Crystal; Space group; Functional; Remark; Electron band mass [m_0]
B4P3N; Imm2; rev-vdW-DF2; doubtful: the gap is so narrow that the bands may be inverted; 0.39
monoclinic KTlI2; C2/m, monoclinic; hybrid DFT (HSE06); -; 0.41
monoclinic MgCdZn2Se2S2; Cm, monoclinic; DFT (PBEsol); -; 0.13
CsRbLi2SiO4; P-1; DFT (PBEsol); -; 0.44
Ba2YO3F; P4/nmm; DFT (LDA); -; 0.68
orthorhombic Ca2Zn2S3O; Pmm2, orthorhombic; DFT (PBEsol); -; 0.27
trigonal RbFeO6I; P312, trigonal; rMS-RPBEl; doubtful; 5.30
orthorhombic MgHg2SSe2; Cmc21, orthorhombic; DFT (r2SCAN); -; 0.10
cubic LuAlF6; Fm-3m, cubic; PBEsol+D3(BJ); -; 0.55
tetragonal Mg2SnSiAs4; I-4, tetragonal; DFT (r2SCAN); -; 0.14
monoclinic ordered Ru2Si2.25Ge0.75; C2, monoclinic; DFT (PBEsol); doubtful: this method may have relaxed the cell to another structure than the given one; 1.68
rhombohedral ScBiTe3; R3m, rhombohedral; rVV10; -; 0.85